Simulation summary

Q: What does PBEsol give for ordered LaNi₄Si₀.₅Ge₀.₅ (space group Immm)?
A: The enthalpy of formation is -0.52 eV per atom.

Task: estimate the PBEsol result for Ba₂CdWO₆ (space group I4/m) (at p = 6 GPa).
Answer: lowest optical-branch frequency at the BZ center (negative for an imaginary mode) 58.80 cm^-1

Q: What does r2SCAN give for TlCdAsCl6 (space group P312)?
A: The average volume per atom is 30.1 Å³/atom.

Q: What does PBEsol give for K₂AgRhH₆ (space group P-3m1)?
A: The enthalpy of formation is -0.28 eV per atom.

Q: What does MACE-MPA-0 (machine-learned potential) give for VRuPtAu (space group Pmmm) ((100) in-plane biaxial strain of -3%) (remark: without LO-TO splitting)?
A: The highest phonon wavenumber at q = 0 (without LO–TO splitting) is 226 cm^-1.

Q: What does r2SCAN give for AgAu₂TeSe₃I (space group Cm)?
A: The average volume per atom is 29.3 Å³/atom.

Task: estimate the PBEsol result for Sr2NBr (space group R3m).
Answer: lowest optical-branch frequency at the BZ center (negative for an imaginary mode) 76.35 cm^-1, average ε_∞ 5.176, orientation-averaged phonon thermal conductivity at room temperature 3.263 W m-1 K-1, κ_ph(300 K) perpendicular to the c axis 3.972 W m-1 K-1, lattice thermal conductivity κ_L along c at room temperature 1.845 W m-1 K-1 and Tr(κ_L)/3 at room temperature with zero isotopic mass variance 3.287 W m-1 K-1

Task: estimate the HSE06 result for Pb₇Sn₃ (space group C2/m) ((001) in-plane biaxial strain of +2%).
Answer: computed electronic band gap 0.00 eV

Task: estimate the MACE-MPA-0 (machine-learned potential) result for ordered Cd₀.₅Hg₀.₅Sn₀.₅Si₀.₅Bi₂ (space group I-4).
Answer: highest Γ-point phonon frequency of the simulation cell 254.0 cm^-1 and excess enthalpy over a mechanical mixture of I-4 Hg₂SnSiBi₄ and I-4 Cd₂SnSiBi₄ 0.511 meV/atom

Task: estimate the HSE06 result for Zn₂Sn₂BiP₂As (space group C2) (remark: doubtful: it includes the strain energy of another functional's geometry).
Answer: excess enthalpy over a mechanical mixture of C2 Zn₂Sn₂P₃As and C2 Zn₂Sn₂Bi₃As 41.77 meV/atom

Q: What does r2SCAN give for Sc6AlN7 (space group Immm) (-1.6% biaxial strain in the (001) plane)?
A: The average volume per atom is 10.7 Å³/atom.

Task: estimate the revTPSS result for Li2TaNbO6 (space group Amm2) (+0.5% biaxial strain in the (001) plane).
Answer: strain energy E_s 0.250 meV/atom and mean in-plane normal stress in the tension-positive convention 0.680 GPa

Q: What does HSE06 give for Hg₄LaCd (space group P4/mmm) (remark: without LO-TO splitting)?
A: The highest phonon wavenumber at q = 0 (without LO–TO splitting) is 105 cm^-1.

Task: estimate the rVV10 result for Ru₂Ni₃ (space group C2/m).
Answer: DOS near E_F (about ±0.4 eV) 1.513 states/eV per atom, DOS spin polarization near E_F -19.09 % and highest spin magnetic moment among all atomic sites 0.474 μB

Q: What does SevenNet-0 (machine-learned potential) give for K₂InH₅ (space group P4/mmm)?
A: The lowest optical-branch frequency at the BZ center (negative for an imaginary mode) is 71.43 cm^-1.

Q: What does HSE06 give for VMo₃ (space group Fm-3m)?
A: The lowest optical-branch frequency at the BZ center (negative for an imaginary mode) is 227.6 cm^-1.

Q: What does HSE06 give for Na2MgPbSe4 (space group I-4) (at 1 GPa)?
A: The average volume per atom is 29.1 Å³/atom.

Task: estimate the r2SCAN result for Ba4SSe3 (space group Cmmm) (-2.4% biaxial strain in the (100) plane).
Answer: average volume per atom 34.7 Å³/atom

Task: estimate the PBEsol result for Hf5Cd (space group P4/mmm) (-1% uniaxial strain along [100]).
Answer: lowest optical-branch frequency at the BZ center (negative for an imaginary mode) 50.85 cm^-1

Task: estimate the PET-MAD-S 1.6+D3(BJ) (machine-learned potential) result for ordered Cd₀.₅Hg₀.₅Se (space group Cm) ((001) in-plane biaxial strain of -0.75%) (remark: without LO-TO splitting).
Answer: highest phonon wavenumber at q = 0 (without LO–TO splitting) 188 cm^-1

Task: estimate the PET-OMat-S (machine-learned potential) result for In₂GaNSb₂ (space group P-4m2).
Answer: lowest optical-branch frequency at the BZ center (negative for an imaginary mode) 28.30 cm^-1

Task: estimate the TASK result for SrSiO₃ (space group P2₁2₁2₁) (remark: doubtful).
Answer: directionally averaged hole effective mass (harmonic mean) 4.605 mₑ

Q: What does r2SCAN give for B₂NAs (space group I-42d)?
A: The computed electronic band gap is 2.41 eV.

Task: estimate the r2SCAN result for RbMgP₃O₆ (space group R3).
Answer: computed direct gap E_g,dir 4.583 eV